First-principles data

Sc on In's site in bixbyite In2O3 in Ia-3 (charge +1, spin 1/2, on the In site with 6 O at a mean 2.19 Å, about C1 symmetry, nucleus: In with 5 O at 2.08 to 2.19 Å, 2.52 Å from the atom with the most spin) was studied in PBEsol on HSE06 geometries (remark: the isotropic part lacks core polarization), where its isotropic ¹¹⁵In hyperfine coupling a equals -126 MHz and its axial ¹¹⁵In hyperfine coupling b (A∥ = a + 2b) equals -0.36 MHz.

Hf substituting for In neighboring a native O interstitial in IGZO (InGaZnO₄) in P2/m, #10 (Ga and Zn ordered in rows, charge 0, spin 1/2, on the In site with 6 O at a mean 2.19 Å, about Cs symmetry, nucleus: In with 6 O at 2.08 to 2.31 Å, 2.08 Å from the atom with the most spin, mean of 2 alike) was studied in HSE (remark: this charge is never the stable one; the isotropic part lacks core polarization), where its isotropic ¹¹⁵In hyperfine coupling a equals -94.0 MHz and its axial ¹¹⁵In hyperfine coupling b (A∥ = a + 2b) equals -1.30 MHz.

A substitutional In dopant neighboring an interstitial C atom in diamond cubic silicon (charge 0, spin 1/2, about Cs symmetry, nucleus: In with 5 Si at 2.54 to 3.02 Å, part of the defect, 3.92 Å from the atom with the most spin) was studied in DD-PBE0 on HSE06 geometries (remark: sensitive to the k-mesh; rough, as it's sensitive to the k-mesh; the isotropic part lacks core polarization), where its isotropic ¹¹⁵In hyperfine coupling a equals -6.44 MHz and its axial ¹¹⁵In hyperfine coupling b (A∥ = a + 2b) equals 0.44 MHz.

A native P interstitial in zinc-blende indium phosphide (charge +2, spin 1/2, about C3v symmetry, nucleus: In with 4 P at 2.53 to 2.75 Å, 5.04 Å from the atom with the most spin, mean of 3 alike) was studied in DD-PBE0 on HSE06 geometries (remark: this charge is never the stable one; the isotropic part lacks core polarization), where its isotropic ¹¹⁵In hyperfine coupling a equals 9.39 MHz and its axial ¹¹⁵In hyperfine coupling b (A∥ = a + 2b) equals 2.25 MHz.